Calculated properties

Cu₁₆Mg₈GeSi₈Se₂₃S₈ (#8); r2SCANh (remark: the magnetic order is undecided); largest atomic moment: 0.32 μB; magnetisation: 0.02 T